DFT results

CaHF (F-43m), (110) surface, 7.7 Å film by DFT (PBEsol) (remark: doubtful: it includes the strain energy of another functional's geometry) -> surface energy 0.59 J/m²
C3 Nb1 Ta2 (#139), (001) surface plane, film thickness 13.3 Å by SevenNet-0 (machine-learned potential) -> surface energy 1.71 J/m²
ordered In0.5Al0.5As (#164), (10-10) surface plane, film thickness 6.7 Å by DFT (PBEsol) -> surface energy 0.60 J/m²
CuSe2 (Pa-3), (110) surface, 4.4 Å film by DFT (PBE) -> surface energy 0.25 J/m²
C1 N1 Zr2 (#123), (110) surface plane, film thickness 4.7 Å by WC (remark: doubtful: it includes the strain energy of another functional's geometry) -> surface energy 1.80 J/m²
B20 cobalt monosilicide, (001) surface plane, film thickness 6.6 Å by DFT (PBE) (remark: doubtful: it includes the strain energy of another functional's geometry) -> surface energy 1.89 J/m²
lutetium (#194), (0001) surface plane, film thickness 5.5 Å by DFT (PBE) -> surface energy 1.09 J/m²
TaGe2 (P6222), (0001) surface, 11.2 Å film by DFT (PBEsol) -> surface energy 2.03 J/m²